{"formula": "BaSnPCl", "sg": "No. 160", "case": "2D sheet, 1 layer", "xc": "rev-vdW-DF2", "remark": "doubtful", "valence band maximum below the vacuum level [eV]": 5.0}